DFT (PBEsol) run on johachidolite CaAlB3O7, neutral vacancy on the Al sublattice (V_Al), 48-atom supercell, elemental reference states finished: formation enthalpy = 11.99 eV
MACE-MPA-0 (machine-learned potential) run on orthorhombic TaWSi (Pnma, no. 62), neutral vacancy on the Si sublattice (V_Si), 24-atom supercell, elemental reference states finished: formation enthalpy = 2.95 eV
r²SCAN+D3(BJ)-ATM run on monoclinic In2GaAl3P6 (C2, no. 5), neutral antisite Al on the In sublattice (Al_In) (site 1 of 2), 36-atom supercell, elemental reference states finished: formation enthalpy = -0.76 eV
r²SCAN+D3(BJ)+SOC run on trigonal ordered Mg0.5Cd0.5Se (P3m1, no. 156), neutral vacancy on the Se sublattice (V_Se) (site 6 of 6), 48-atom supercell, elemental reference states (remark: doubtful: it includes the strain energy of another functional's geometry) finished: formation enthalpy = 4.78 eV